Simulation summary

An interstitial Co atom in monoclinic hafnium oxide (P21/c) (net spin 2 μB at charge +3 and 1 μB at charge +2) was studied in DD-r²SCAN, where its E(3+/2+) - E_VBM equals 1.51 eV and its E_CBM - E(3+/2+) equals 5.07 eV. regular Zn-O bond near the a-Al2O3/a-InGa3Zn2O8 interface (1.6 Å into the amorphous InGa3Zn2O8 from interface 1, total charge 0, reaction: Zn-O + H2 → Zn-H + H-O) was studied in HISS (remark: one path at one site in one model; not checked against measurements), where its formation energy of the initial state from the neutral site and gas-phase H2 equals 0.90 eV, its ΔETS vs. neutral site + H2(g) equals 1.39 eV and its energy change from the isolated neutral site and gaseous H2 to the final state equals 1.06 eV. the reaction C3F6(g) + e⁻ → CF2CFCF2⁺(g) + F⁻(g) + e⁻ (parent molecule: hexafluoropropene) was studied in B2GP-PLYP-D3(BJ)//ωB97X-D3(BJ) (remark: not checked against measurements), where its 0 K thermochemical threshold energy equals 9.38 eV. the gas-phase dissociation Si(NMe2)2(OMe)⁺ → Si(NMe2)(OMe)⁺ + NMe2 was studied in ωB97M-V//ωB97X-D3(BJ) (remark: not checked against measurements), where its fragmentation energy at 0 K equals 4.67 eV. Within r²SCAN ΔSCF, an O atom (bonded to 1 Al at 1.90 Å, 1 Ti at 1.92 Å and 1 Hf at 2.09 Å; bonded to the added Al; 1.5 Å into the amorphous HfO2 from the electrode's outer plane) at Al on N's site (0.7 Å outside the electrode's outer plane) in a stack of amorphous HfO2 between TiN(001) electrodes with 5.2 more O per nm² (remark: atoms' shifts narrowly missed their lab check; one small model of the interface; the stack has a lower, rebuilt form; includes a wider rearrangement of the stack; atoms move off their sites) is found to have a change in the same atom's O 1s binding energy on introducing the defect of 0.52 eV. the gas-phase reaction BCl3(C2H4) → BCl3 + C2H4 was studied in r²SCAN-D4//PBE0-D3(BJ) (remark: this method missed its lab check; a ligand is only loosely held), where its enthalpy of bond dissociation at 298 K equals 6.6 kJ/mol. Within optB88-vdW//r²SCAN+rVV10, the reaction Hf(NMe2)4 → C8H23HfN4* + H* (by C-H scission; Hf(NMe2)4 = tetrakis(dimethylamido)hafnium) at a full inhibitor layer of ethanethiol (bound by EtSH → C2H5S* + ½ H2; 6.1 per nm²), less one molecule per cell, on clean W(110) (1.48 nm² cell) (remark: not checked against measurements; the inhibitors move aside, over an unknown barrier) is found to have a saddle-point energy relative to the isolated reactants of 0.30 eV, an activation energy from the adsorbed state of 1.02 eV, a TS energy on the inhibited surface relative to that on the uninhibited surface, each at its best site of 3.23 eV and an E(adsorbed products) − E(separated reactants) of -0.61 eV. A C atom occupying an O lattice site paired with a C atom occupying an O lattice site in beta-gallium oxide (C2/m) (charge -1, spin 1/2, on the O site with 3 Ga at a mean 1.87 Å and the O site with 3 Ga at a mean 1.87 Å, about C2h symmetry, nucleus: O with 3 Ga at 1.85 to 1.94 Å, 3.39 Å from the atom with the most spin, mean of 4 alike) was studied in r²SCAN on HSE06 geometries, where its nuclear quadrupole coupling constant of ¹⁷O equals 5.14 MHz and its local spin population from Voronoi analysis equals 0.008 electrons. the breaking of the silicon-silicon bond in Si(OH)3-SiH3 (a molecular model of silicon) by HF under aqueous conditions (1 further explicit water, etchant at 1 mol/L, associative path) was studied in LC-ωPBE-D3(BJ)/SMD//B3LYP-D4 (remark: this method missed its lab check), where its Gibbs energy change ΔG for forming the prereaction complex from the separated reactants at 25 °C equals 20.8 kJ/mol, its G_rel of the 1st TS (Si–F formation with 2-fold H transfer, 25 °C, separated reactants as reference) equals 80.5 kJ/mol, its ΔG of the adduct intermediate with respect to the separate reactants at 25 °C equals 20.7 kJ/mol, its ΔG(TS2) vs. separated reactants (Si-Si breaks, H transfer, 25 °C) equals 116.0 kJ/mol and its ΔG(separated reactants → product complex) at 25 °C equals -101.5 kJ/mol. The reaction O-H* + MoO2Cl2 → O-MoO2Cl* + HCl at a full inhibitor layer of (dimethylamino)trimethylsilane (bound by SiMe3(NMe2) + H* → SiC3H9* + C2H7N; 3.0 per nm²) on hydroxylated m-ZrO2(-111) with 4.5 × 10¹⁴ bridging OH/cm² (1.33 nm² cell, gas at 10 Pa) was studied in transition-state theory on rev-vdW-DF2//r²SCAN+rVV10 (remark: not checked against measurements; from a constrained structure, not a true saddle; the top may be a constrained point on the way into the layer; with estimated vibrations), where its log10 of the rate constant from the adsorbed state in s⁻¹ at 400 °C equals 1.6. Within HSE06-D3(BJ)//r²SCAN+rVV10, the reaction [C2H3O2]* + Ta(NMe2)5 → NMe2* + [C2H3O2]Ta(NMe2)4 (Ta(NMe2)5 = pentakis(dimethylamido)tantalum) at a full inhibitor layer of acetic acid (bound by AcOH + OH* → C2H3O2* + H2O; 3.4 per nm²) on OH-terminated amorphous SiO2 (4.1 OH nm⁻²) (1.45 nm² cell) (remark: not checked against measurements; from a constrained structure, not a true saddle; one patch of a glass that a learned potential made; the slab has a lower form) is found to have a saddle-point energy relative to the isolated reactants of 1.59 eV and an activation energy from the adsorbed state of 2.29 eV. Within r²SCAN+rVV10//rev-vdW-DF2, the reaction Rh(cod)(Cp)* → Rh(cyclo[CH2CH2CHCHCH2CHCHCH])(Cp)* + H* on Rh(111) precovered with 3.8 NH per nm² (1.57 nm² cell, cod: 1,5-cyclooctadiene) (remark: the same calculation in rev-vdW-DF2 missed its lab check on clean surfaces' barriers; the slab's lower magnetic state isn't used) is found to have a barrier height from the adsorbed reactant to the transition state of 0.55 eV.